Task: estimate the r²SCAN+D4 result for a neutral chlorine vacancy defect (VCl) (5-fold site) in CsKCl2F2 (I4mm, #107) (30 atoms per supercell).
Answer: total spin magnetic moment of the cell 1 Bohr magnetons and highest spin magnetic moment among all atomic sites 0.521 Bohr magnetons

Task: estimate the PBEsol+DMFT result for a palladium-for-copper substitution (PdCu) in Cu3AsS4 (P-43m, #215) (dopant: Pd, 16.7%).
Answer: largest paramagnetic-state d-shell local moment at long times 0.213 Bohr magnetons and largest instantaneous d-electron local moment 0.832 Bohr magnetons

Q: What does DFT (PBEsol) give for a neutral native sodium interstitial (Na_{i}) in NaSr4B3N6 (Im-3m, #229) (vs. pure elements, 28 atoms/cell)?
A: The formation energy E_f is 3.56 eV.

Task: estimate the DFT (PBEsol) result for a hafnium-for-magnesium substitution (HfMg) in rock-salt MgO (1 in every 27 substituted) (remark: doubtful: the moment doesn't fit the electron count, so bands are partly filled on this k-mesh).
Answer: computed largest energy gap near the Fermi level 4.334 eV and computed E_LUMO − E_HOMO 0.000 eV
As measured, undoped MgO (magnesia, Fm-3m) has a band gap of 7.8 eV.

Q: What does DFT (PBEsol) give for TiRh8 (I4/mmm, #139) (remark: without LO-TO splitting)?
A: The ω_max(Γ) is 248 cm^-1.

Task: estimate the r2SCAN meta-GGA result for the (110) surface of Ca5Ga (P4/mmm) (7.9 Å film).
Answer: E_surf 0.55 J/m^2

Task: estimate the HSE06 hybrid DFT result for an indium-for-bismuth substitution (InBi) in Pt2BiTe3 (P-3m1, #164) (1 in every 6 substituted).
Answer: electronic DOS in a window of about ±0.4 eV centered on the Fermi energy 0.314 states/eV per atom

Q: What does HSE06 hybrid DFT give for a CrP4(001) slab (C2/c, #15) (d_slab = 10.6 Å) (remark: doubtful: it includes the strain energy of another functional's geometry)?
A: The E_surf is 0.47 J/m^2.

Q: What does HSE06 hybrid DFT give for a V4AgTe8(001) slab (F-43m, #216) (d_slab = 5.4 Å)?
A: The electronic DOS in a window of about ±0.2 eV centered on the Fermi energy is 0.318 states/eV per atom, the spin polarization around the Fermi energy is 28.28 % and the highest spin magnetic moment among all atomic sites is 2.189 Bohr magnetons.

Q: What does HSE06 hybrid DFT give for a neutral palladium-on-zirconium antisite defect (PdZr) in Zr6PtPd (Pm-3, #200) (32 atoms per supercell)?
A: The electronic DOS in a window of about ±0.4 eV centered on the Fermi energy is 0.763 states/eV per atom.

Q: What does HSE06 hybrid DFT give for Mg4ZnSTe2Se2 (P1, #1)?
A: The mean atomic volume is 27.4 Å^3/atom.

Q: What does GAM give for an antimony-for-sulfur substitution (SbS) (next to 1 Li) in Li2ThTl2S4 (C2/m, #12) (1 in every 16 substituted)?
A: The computed largest energy gap near the Fermi level is 1.223 eV and the computed E_LUMO − E_HOMO is 0.000 eV.

Task: estimate the SevenNet-l3i5+D3(BJ) (machine-learned potential) result for CsIF (I4/mmm).
Answer: mean atomic volume 34.3 Å^3/atom

Task: estimate the r2SCAN meta-GGA result for Zr2Co3Si5 (C2/c, #15).
Answer: electronic DOS in a window of about ±0.4 eV centered on the Fermi energy 0.293 states/eV per atom, spin polarization around the Fermi energy 1.13 % and highest spin magnetic moment among all atomic sites 0.474 Bohr magnetons

Task: estimate the r2SCAN meta-GGA result for Zr4GeP2 (P21/m, #11).
Answer: cell length a 3.738 Å, unit-cell edge length b 12.41 Å and cell length c 6.290 Å

Task: estimate the HSE06 hybrid DFT result for a neutral Mg vacancy in Ca2Mg3Zn (R-3m) (24-atom cell).
Answer: electronic DOS in a window of about ±0.4 eV centered on the Fermi energy 0.535 states/eV per atom

Q: What does r²SCAN+rVV10 give for a ScTiIrNi(110) slab (F-43m, #216) (d_slab = 6.6 Å)?
A: The work function Φ is 4.06 eV.

Q: What does r2SCAN meta-GGA give for the (10-10) surface of BaPt2In (P63/mmc) (12.0 Å film)?
A: The electronic DOS in a window of about ±0.2 eV centered on the Fermi energy is 0.523 states/eV per atom.

Task: estimate the OFR2 result for LaCoGe (P4/nmm, #129).
Answer: electronic DOS in a window of about ±0.4 eV centered on the Fermi energy 0.724 states/eV per atom, spin polarization around the Fermi energy 17.58 % and highest spin magnetic moment among all atomic sites 0.518 Bohr magnetons

Q: What does HSE03 give for a sheet of CoCrS2Br2 (P21/m, #11) (1-layer slab)?
A: The computed energy band gap is 1.58 eV.

Q: What does DFT (PBEsol) give for BaZnO2 (P3121, #152)?
A: The enthalpy of formation is -2.10 eV per atom.

Task: estimate the HSE06 hybrid DFT result for the (010) surface of In4PAs3 (Cm) (8.5 Å film).
Answer: computed minimum direct band gap 1.586 eV

Task: estimate the r2SCAN meta-GGA result for CuCo2Te4 (I41/amd, #141).
Answer: cell length a 7.573 Å and cell length c 10.69 Å

Task: estimate the DFT-LDA result for Zr5Al2Sb (Fmmm, #69).
Answer: electronic DOS in a window of about ±0.4 eV centered on the Fermi energy 1.159 states/eV per atom

Q: What does r2SCAN meta-GGA give for an iridium-for-sulfur substitution (IrS) in InS (Pnnm, #58) (1 in every 16 substituted)?
A: The computed largest energy gap near the Fermi level is 1.165 eV and the computed E_LUMO − E_HOMO is 0.000 eV.
Measurements on undoped InS (β, orthorhombic, Pnnm) find a band gap of 2.07 eV (indirect).

Q: What does r2SCAN meta-GGA give for the neutral nitrogen interstitial (N_{i}) in Sc3Ni7B2 (C2/m, #12) (vs. pure elements, 36 atoms/cell)?
A: The formation energy E_f is -0.22 eV.

Q: What does HSE06 hybrid DFT give for a ScSbO4(001) slab (P21/c, #14) (d_slab = 10.5 Å)?
A: The computed energy band gap is 3.87 eV.

Q: What does HSEsol give for a (010) film of FeCo2B (t ≈ 10 Å, outermost Co atoms replaced with Pd)?
A: The magnetization M is 1.23 μB per atom.

Task: estimate the DFT (PBEsol) result for a CaY5Se6(010) slab (C2/m, #12) (d_slab = 18.1 Å).
Answer: work function Φ 2.90 eV

Task: estimate the r2SCAN meta-GGA result for a neutral nitrogen vacancy defect (VN) in Sc3Al3N2O6 (C2/m, #12) (vs. pure elements, 28 atoms/cell).
Answer: formation energy E_f 4.74 eV

Task: estimate the DFT (PBEsol) result for a strontium-for-cesium substitution (SrCs) in Cs2InF5 (P4/mmm, #123) (1 in every 8 substituted).
Answer: ΔE_sub -0.25 eV

Q: What does PBEsol+DMFT give for Ni4In3Bi3 (Pm, #6)?
A: The largest paramagnetic-state d-shell local moment at long times is 0.071 Bohr magnetons and the largest instantaneous d-electron local moment is 0.956 Bohr magnetons.